Computed values

zinc-blende GaN(110), 6.4 Å slab / WC (remark: doubtful: it includes the strain energy of another functional's geometry) / γ_surf: 1.99 J/m^2
Cs₂RbI₃(110) (space group I4/mmm, tetragonal), 15.1 Å slab / PBE+D3 / calculated lowest direct bandgap: 3.807 eV
YTaO₄ (space group P2₁/c, monoclinic) / PBE / calculated energy band gap: 2.73 eV; vs expt.: YTaO4 (phase not stated): optical gap 5.2 eV (luminescence excitation spectrum)
cubic BAs(110) (space group F4̄3m, cubic), 10.1 Å slab / PBE+D3(BJ) / electron affinity χ: 4.75 eV
MgBe3O4 (space group Cm), (010) surface, 7.1 Å film / HSE06@PBE / calculated lowest direct bandgap: 5.555 eV
B₂NP(112̄0) (space group R3m, rhombohedral), 5.8 Å slab / PET-OMAD-S (machine-learned potential) / γ_surf: 0.38 J/m^2
BaMg₄Si₃ (space group P4/mmm, tetragonal), neutral H interstitial, 32-site supercell, all Δμ = 0 relative to the elemental phases / SevenNet-l3i5 (machine-learned potential) / formation energy: 0.83 eV
HfSiN2O (space group Cm) / MACE-MPA-0 (machine-learned potential) / bulk elastic modulus: 96 GPa
ordered In₀.₄Ga₀.₂Al₀.₄As(112̄0) (space group R3m, rhombohedral), 6.2 Å slab / AM05 / electron affinity χ: 4.64 eV
TaVP2O10 (space group Cm) / PBEsol (remark: doubtful) / electron band mass: 3.78 m_e
Au(111) (space group Fm3̄m, cubic), 7.1 Å slab / revPBE (remark: doubtful) / near-Fermi-level density of states (DOS, window half-width ≈ 0.2 eV): 0.310 states/eV per atom
Zr3TiO8 (space group I-42m) / MACE-MPA-0 (machine-learned potential) / enthalpy of mixing ΔH_mix from the P42/nmc end members ZrO₂ and TiO₂: -36.24 meV atom⁻¹